First-principles data

According to PET-OMAD-S (machine-learned potential), hexagonal YTlSeTe (P-6m2, #187) (remark: without LO-TO splitting) has an ω_max(Γ) of 205 cm⁻¹.

At the PBEsol level, Sr8TeSe3H8 (C2/m) (remark: doubtful: it relaxed to a cell whose proportions differ from the given one's by over 8%) shows an E_f of -1.1 eV per atom.

At the r²SCAN level, rhombohedral Cs2K2ZnBi2 (R-3m, #166) shows a Hill shear modulus of 5.72 GPa, a Young's modulus E in the Hill approximation of 14.58 GPa, a C11 of 19.35 GPa, a C12 of 7.40 GPa, a C13 of 3.40 GPa and a C33 of 30.08 GPa.

According to r²SCAN, hexagonal BaPtCu (P-6m2, #187) has a unit cell dimension a of 4.354 Å and a lattice constant c of 4.509 Å.

At the r²SCAN level, Va_Sb (q = 0) in rhombohedral Bi2Sb2Te3 (R-3m, #166) (28-atom simulation cell, with respect to the elemental phases) shows a defect formation energy of 0.8 eV.

At the PBEsol level, the (100) surface of NdIr2Ge2 (P4/nmm) (4.2 Å film) shows a net spin moment of 0.7 μB/atom.

At the PBEsol level, Va_As (q = 0) in hexagonal SrRhAs (P6_3/mmc, #194) (24-site supercell) shows a DOS within ~0.4 eV of E_F of 0.719 states/eV per atom.

According to r²SCAN, Sb_i (q = 0) in monoclinic Au3Sb2 (P2_1/c, #14) (30-atom host supercell, Sb-rich regime) (remark: doubtful: it includes the strain energy of another functional's geometry) has a defect formation energy of 1.9 eV.

According to PBEsol+DMFT, trigonal Ta5VCN5 (P3m1, #156) has a maximum PM-phase persistent d-shell moment of 0.000 μB and a maximum equal-time d-shell moment of 1.690 μB.

According to r2SCAN+SOC, the (001) surface of Au4Si (C2221) (3.9 Å film) has a work function of 4.8 eV.

At the HSE06 level, Pb_Sb in trigonal Zr6VSb2 (P31m, #157) (1 of 6 replaced) shows a substitutional energy of 1.4 eV.

According to TM, monoclinic K2NaH3Cl6 (C2/m, #12) (remark: doubtful: it includes the strain energy of another functional's geometry) has an enthalpy of mixing ΔH_mix from the R-3m end members KHCl2 and NaHCl2 of 3.262 meV atom⁻¹.